DFT results

HISS gives a regular Si atom (as a self-trapping site) near the interface of Si4O5N2 on Si(001) (0.6 Å into the amorphous Si4O5N2 from interface 1, at a site bonded to 1 N + 3 O, Fermi level at the VBM of Si) (remark: one site in one model; not checked against measurements) a formation energy for charge 0 with the neutral as-built site as zero of 0.00 eV.
hybrid DFT (HSE06) predicts that normal Ge-Ge bond near the interface between Ge(001) and GeO₂ (1.1 Å into the Ge from interface 1, at a site bonded to 3 Ge + 1 O, Fermi level at the VBM of Ge) (remark: one site in one model; not checked against measurements) has a formation energy for charge 0 with the neutral as-built site as zero of 0.00 eV.